Simulation summary

Ti (space group Fm-3m), (110) surface, 10.0 Å film | DFT (PBEsol) | mean distance to the nearest neighbour 2.770 Å | distance between the film's outermost nuclei 8.343 Å | shortest distance between two atoms 2.729 Å
zincblende zinc sulfide(110) (space group F-43m), 15.2 Å film | DFT (PBEsol) | mean distance to the nearest neighbour 2.290 Å | distance between the film's outermost nuclei 13.56 Å | shortest distance between two atoms 2.246 Å
AsGaInN(11-20) (space group P3m1), 3.7 Å film | DFT (PBE) | mean distance to the nearest neighbour 2.096 Å | distance between the film's outermost nuclei 3.048 Å | shortest distance between two atoms 1.879 Å
BiGaIrNi(100) (space group Pmn2_1), 7.8 Å film | DFT (r2SCAN) | mean distance to the nearest neighbour 2.485 Å | distance between the film's outermost nuclei 7.008 Å | shortest distance between two atoms 2.401 Å
TaC (space group P63mc), (10-10) surface, 5.9 Å film | DFT (PBEsol) | mean distance to the nearest neighbour 2.021 Å | distance between the film's outermost nuclei 4.798 Å | shortest distance between two atoms 1.941 Å
potassium sulfide (K2S) (space group Fm-3m), (111) surface plane, 4.3 Å film | DFT (r2SCAN) | mean distance to the nearest neighbour 3.208 Å | distance between the film's outermost nuclei 2.137 Å | shortest distance between two atoms 3.208 Å
CoFe2Ni(110) (space group P4/mmm), 4.1 Å film | DFT (PBEsol) (remark: doubtful: the cells may differ in a second way, such as a distortion that only some of them made, so their differences needn't come from the stated change) | mean distance to the nearest neighbour 2.343 Å | distance between the film's outermost nuclei 2.190 Å | shortest distance between two atoms 2.333 Å
MnOSZn(11-20) (space group P3m1), 7.3 Å film | DFT (PBE) | mean distance to the nearest neighbour 2.039 Å | distance between the film's outermost nuclei 6.386 Å | shortest distance between two atoms 1.901 Å
α-copper indium diselenide(110), 8.2 Å film | DFT (PBEsol) | mean distance to the nearest neighbour 2.400 Å | distance between the film's outermost nuclei 6.661 Å | shortest distance between two atoms 2.305 Å
tungsten (W), thin (110)-oriented layer, about 11 Å thick, with Nb for the outermost W | DFT (PBE) | mean distance to the nearest neighbour 2.753 Å | height between the outermost atoms 9.040 Å | distance from a replaced site to the nearest atom of the rest of the film 2.781 Å
FeCoSeTe (space group Pmm2), sheet, 1 layer | rev-vdW-DF2 | mean distance to the nearest neighbour 2.333 Å | height between the outermost atoms 2.963 Å | lattice constant a 3.711 Å | lattice constant b 3.720 Å
InBi (space group P4/nmm), (100) surface, 9.9 Å film | DFT (PBE) | mean distance to the nearest neighbour 3.140 Å | distance between the film's outermost nuclei 7.313 Å | shortest distance between two atoms 3.123 Å
silica (SiO2) (space group R32), (10-10) surface plane, 4.6 Å film | DFT (PBE) | mean distance to the nearest neighbour 1.617 Å | distance between the film's outermost nuclei 2.333 Å | shortest distance between two atoms 1.537 Å
orthorhombic silver selenide(001), 11.5 Å film | DFT (PBE) | mean distance to the nearest neighbour 2.631 Å | distance between the film's outermost nuclei 10.88 Å | shortest distance between two atoms 2.535 Å
WMoC2 (space group Imm2), (100) surface, 7.3 Å film | DFT (PBE) | mean distance to the nearest neighbour 2.120 Å | distance between the film's outermost nuclei 5.655 Å | shortest distance between two atoms 2.037 Å
η-AuSn4 (space group Ccce), (001) surface, 6.5 Å film | DFT (r2SCAN) | mean distance to the nearest neighbour 2.703 Å | distance between the film's outermost nuclei 4.754 Å | shortest distance between two atoms 2.700 Å
gallium arsenide (GaAs), thin (10-10)-oriented layer, about 10 Å thick, with P for the outermost As | DFT (PBEsol) | mean distance to the nearest neighbour 2.376 Å | height between the outermost atoms 8.207 Å | distance from a replaced site to the nearest atom of the rest of the film 2.263 Å
Co2GeLa(11-20) (space group R-3m), 4.0 Å film | DFT-LDA | mean distance to the nearest neighbour 2.278 Å | distance between the film's outermost nuclei 2.864 Å | shortest distance between two atoms 2.263 Å
TaNb3C2S4, sheet | DFT (r2SCAN) | mean distance to the nearest neighbour 2.334 Å | height between the outermost atoms 5.603 Å | lattice constant a 3.288 Å | lattice constant b 5.697 Å | mean distance from Nb to its 6 nearest neighbours 2.369 Å | mean distance from Ta to its 6 nearest neighbours 2.354 Å
Na3As-type rubidium arsenide(0001), 16.3 Å film | DFT (PBE) | mean distance to the nearest neighbour 3.607 Å | distance between the film's outermost nuclei 14.71 Å | shortest distance between two atoms 3.565 Å
CNNb4S2(11-20) (space group P-3m1), 8.3 Å film | DFT (PBE) | mean distance to the nearest neighbour 2.237 Å | distance between the film's outermost nuclei 7.033 Å | shortest distance between two atoms 2.043 Å
oP10-iron tetraboride(010), 7.9 Å film | DFT (PBEsol) | mean distance to the nearest neighbour 1.741 Å | distance between the film's outermost nuclei 7.320 Å | shortest distance between two atoms 1.628 Å
TaW2, thin (10-10)-oriented layer, about 8 Å thick ({211} on the underlying cubic axes), with Nb for the outermost W | DFT (PBE) | mean distance to the nearest neighbour 2.692 Å | height between the outermost atoms 6.401 Å | distance from a replaced site to the nearest atom of the rest of the film 2.643 Å
lithium (Li), thin (110)-oriented layer, about 10 Å thick, with Ag for the outermost Li | DFT (PBEsol) | mean distance to the nearest neighbour 2.574 Å | height between the outermost atoms 6.353 Å | distance from a replaced site to the nearest atom of the rest of the film 2.574 Å